First-principles data

compound  system  method  remark  result
OH-terminated amorphous SiO2 (4.1 OH nm⁻²)  band of the antisymmetric deformation of CH3 bonded to C (mixed with the scissor of CH2 bonded to C and N; 5 modes per cell) at the reacting site after the step O-H* + SiMe3(NEt2) → O-SiMe2(NEt2)* + CH4, 1.5 nm² cell  PBEsol  such values missed their lab check in r2SCAN+rVV10; one small patch, and a learned potential made the glass; the product may have lower forms  intensity-weighted band center in the harmonic approximation 1422 cm^-1
hydroxylated monoclinic HfO2(001) (bridging OH density 7.6 nm⁻²)  band of the Mo-O stretch of O bonded to Mo (one mode per cell) at the reacting site after the step O-H* + MoO2Cl2 → O-MoO2Cl* + HCl, 1.1 nm² cell  PBEsol  such values missed their lab check in r2SCAN+rVV10; the product may have lower forms  harmonic vibrational wavenumber ν̃ 977 cm^-1
Ru(0001), with a quarter layer of O in hcp hollows (2×2)  band of the antisymmetric deformation of CH3 bonded to three Ru (the lower in wavenumber of 2 such; one mode per cell) at the reacting site after the step AlMe3 → AlMe2* + Me*, 1.0 nm² cell  r2SCAN+rVV10  such values missed their lab check in r2SCAN+rVV10; the product may have lower forms  harmonic vibrational wavenumber ν̃ 1272 cm^-1; ν̃_harm with H replaced by ²H 928 cm^-1
bare GaN(10-10)  band of the Ga-N stretch of N bonded to two C and Ga (mixed with the antisymmetric Ga-N stretch of N bonded to three Ga and Si; one mode per cell) at the reacting site after the step SiMe3(NMe2) → SiMe3* + NMe2*, 1.0 nm² cell  rev-vdW-DF2  the product may have lower forms  harmonic vibrational wavenumber ν̃ 531 cm^-1
bare Ir(111)  band of the bend of CH bonded to two C and Ir (mixed with the C-C stretch of CH bonded to two C and Ir; bend of CH bonded to two C and Pt; the 4th highest in wavenumber of 6 such; one mode per cell) at the reacting site after the step Pt(MeCp)Me3 → Pt(MeCp)Me2* + Me*, 1.0 nm² cell  PBEsol  such values missed their lab check in r2SCAN+rVV10; other bonds also changed, which the equation doesn't show; the product may have lower forms  harmonic vibrational wavenumber ν̃ 921 cm^-1
β-Si3N4(0001) with 6.0 OH and 6.0 NH per nm²  band of the Si-O stretch of OH bonded to Si (3 modes per cell) at the reacting site before the step O-H* + HfCl4 → O-HfCl3* + HCl, 1.5 nm² cell  HSE06-D3(BJ)  such values missed their lab check in r2SCAN+rVV10  intensity-weighted band center in the harmonic approximation 920 cm^-1
Si(100)-2×1 saturated with one OH and one H per dimer (OH groups aligned on one side of the row)  band of the Si-O stretch of OH bonded to Si (one mode per cell) at the reacting site after the step O-H* + MoO2Cl2 → O-MoO2Cl* + HCl, 1.2 nm² cell  PBEsol  the product may have lower forms  harmonic vibrational wavenumber ν̃ 766 cm^-1